At the optB88-vdW level, a neutral V_In center (12-fold site) in orthorhombic In3Ir [Cmcm, orthorhombic] (supercell of 24 atoms) shows a density of states within about 0.4 eV of the Fermi level of 0.424 states/eV per atom.
According to r2SCAN+rVV10, a neutral V_O center (site 1 of 8) in monoclinic Fe4La3CaO12 [Pm, monoclinic] (supercell of 40 atoms) has a density of states within about 0.4 eV of the Fermi level of 0.241 states/eV per atom, a spin polarisation near the Fermi level of -21.23 %, a net spin moment of the cell of 37.31 μB and a largest spin moment on one atom of 3.949 μB.
At the r2SCAN level, the (110) surface of La2Rh2Au [Cmmm] (3.8 Å film) shows a computed band gap of 0.0 eV.
According to MACE-MPA-0 (machine-learned potential), BaMgS2O8 [R-3] has a bulk modulus of 51 GPa.